Simulation summary

Q: What does PBEsol ΔSCF on r²SCAN+rVV10 geometries give for an O atom (in H2IO3Si; bonded to 2 O) of the adsorbed product of the step O-SiH2I* + O3 → O-SiHI(OOOH)* (earlier: SiH2I2 binds at O-H and loses I as HI) on α-cristobalite SiO2(101) with 4.9 Q³ silanols/nm² (coverage 0.61 per nm²) (remark: its lab check passed, but had no case like this; the product may have lower forms; less sure, as electrons probably drifted into a level that the hole pulls down)?
A: The O 1s core-level binding energy (CLBE, from the surface's pre-adsorption vacuum level, aligned to one measured peak) is 541.21 eV and the ΔEB(O 1s) relative to the substrate line is 3.26 eV.

Q: What does r²SCAN ΔSCF on r²SCAN+rVV10 geometries give for a surface O atom (bonded to 3 Hf, and to Ge of the adsorbate; 1.4 Å below the adsorbate-free surface's top heavy atom) beside reacted GeCl4 (split into Cl3Ge (on Hf and O) and Cl (on Hf)) on surface-hydroxylated m-HfO2(-111) (2.3 OH_t and 2.3 OH_br per nm²) (coverage 0.76 per nm²) (remark: its lab check passed, but had no case like this; other products may be lower)?
A: The O 1s core-level binding energy (CLBE, from the surface's pre-adsorption vacuum level, aligned to one measured peak) is 535.73 eV, the ΔEB(O 1s) relative to the substrate line is 0.52 eV, the O 1s CLS in the initial-state approximation, relative to the substrate peak is 0.52 eV and the final-state term of ΔEB(O 1s) relative to the substrate peak is 0.00 eV.